Calculated properties

Within r²SCAN+rVV10, α-PbO2-type TiO2 with 1 Gd and 1 Ta both substituting for Ti per 16 formula units (relaxed to zero stress, lowest-energy configuration sampled, SG P1) (remark: not checked against measurements; the α-PbO2-type cell is partly reconstructed; the α-PbO2-type cell's phonons weren't tested) is found to have a length of the shortest cell axis of 4.606 Å, a second-longest unit-cell edge of 4.937 Å, a max(a, b, c) of 5.525 Å, a cell volume divided by the number of formula units of 31.41 Å3 and a maximum atomic displacement from ideal positions of 0.40 Å.